Simulation summary

Crystal	Space group	System	Theory	Volume [Å³/atom]
Al$_2$GaB$_2$P$_5$	No. 8	ε_[010] = +3%, uniaxial	DFT (PBEsol)	17
CaLaAgSeTe$_2$	No. 63	-	HISS+SOC	30
Sn3GeO8	Pmmm	-	DFT (PBEsol)	12
ZrTiGe$_2$	No. 10	-	HSE06 hybrid DFT	18